r2SCAN meta-GGA predicts that AuSi in Cmcm has a gold electric field gradient (Vzz) of 51.0 ×10²¹ V/m², an electric field gradient asymmetry η at the gold nucleus of 0.32, an unsigned quadrupole coupling constant (QCC) of Au of 675 MHz and a maximum gold nuclear quadrupole resonance (NQR) frequency of 343 MHz.
r2SCAN+rVV10 gives a HoTe(100)/SiO2(001) [P41212] stack an interface dipole (ID) of -1.28 eV.